First-principles data

Zr4AlC3 in P6_3/mmc, Li_i | r²SCAN | binding energy of one added Li atom 0.05 eV | voltage for one added Li atom 0.05 V | volume that one added Li atom takes up 7.0 Å³ | change of the cell's net moment with one Li atom added 0.00 μB
Hf4CN3 in R-3m, Li_i | r²SCAN | binding energy of one added Li atom -4.45 eV | voltage for one added Li atom -4.45 V | volume that one added Li atom takes up 7.8 Å³ | change of the cell's net moment with one Li atom added 0.00 μB